At the r2SCAN level, the (11-20) surface of LuPtP in P-6m2, No. 187 (film 6.1 angstroms in thickness) shows a mean distance to the nearest neighbour of 2.527 Å, a distance between the film's outermost nuclei of 4.528 Å and a shortest distance between two atoms of 2.356 Å.
According to r2SCAN, a neutral missing Cl atom (VCl) (site 2 of 2) in Cs2TaOCl5 in I4mm, No. 107 (relative to the pure elements, supercell of 36 atoms) has a formation energy of 3.2 eV.
At the LDA level, TaTi2Ni3Al18 in C2, No. 5 shows a density of states within about 0.4 eV of the Fermi level of 0.395 states/eV per atom.
According to LDA, a sheet of Sn2Te3 in R-3m (1 layer) (remark: doubtful) has a cleavage energy of 0.3 J/m2.